Calculated properties

TiO2 [Fd-3m], -2.4% uniaxial strain along [001], other dimensions held
functional: HSE06
calculated lowest direct band-gap energy E_dir: 4.850 eV
lab value: unstrained TiO2 (anatase, I41/amd): smallest direct gap = 3.5 eV

rock-salt PbS [Fm-3m]
functional: PBE
calculated lowest direct band-gap energy E_dir: 0.494 eV
lab value: smallest direct gap = 0.41 eV (rocksalt, 300 K, direct)

rock-salt RbF
functional: r²SCAN
calculated lowest direct band-gap energy E_dir: 6.474 eV
lab value: band gap = 10.3 eV (rock salt, mostly low-temperature values)

TiHfO4 [P-421m], -0.5% uniaxial strain along [100]
functional: B3LYP
calculated lowest direct band-gap energy E_dir: 4.199 eV

LuSc3AlN5 [R3m]
functional: r²SCAN
calculated lowest direct band-gap energy E_dir: 1.664 eV

SnSiO4 [Cmmm], +0.5% biaxial strain in the (010) plane
functional: HSE06
calculated lowest direct band-gap energy E_dir: 3.549 eV

GaBNP [P-6m2]
functional: PBE+D3(BJ)
calculated lowest direct band-gap energy E_dir: 0.838 eV

La2AsF2Cl [P4mm]
functional: HSE06
calculated lowest direct band-gap energy E_dir: 0.866 eV

2H-CoAgO2 [P63/mmc]
functional: PBEsol
calculated lowest direct band-gap energy E_dir: 0.425 eV

YLuAl2O6 [R3]
functional: PBEsol
calculated lowest direct band-gap energy E_dir: 5.156 eV

AlGa2SbAs2 [Cm], +2% biaxial strain in the (001) plane
functional: GW (G0W0 from PBE)
calculated lowest direct band-gap energy E_dir: 1.095 eV

zinc-blende ZnS [F-43m]
functional: r²SCAN
calculated lowest direct band-gap energy E_dir: 2.737 eV
lab value: band gap = 3.68 eV (zinc blende, direct, bulk)

Li4Cl3Br [R-3m], at 2 GPa
functional: HSE06
calculated lowest direct band-gap energy E_dir: 6.552 eV

B3AlP4 [P-4m2]
functional: r²SCAN
calculated lowest direct band-gap energy E_dir: 0.720 eV

Ti2N2O [Cmc21], +0.75% biaxial strain in the (010) plane
functional: GLLB-SC
calculated lowest direct band-gap energy E_dir: 3.866 eV

MoS2, isolated sheet
functional: HSE06
calculated lowest direct band-gap energy E_dir: 2.416 eV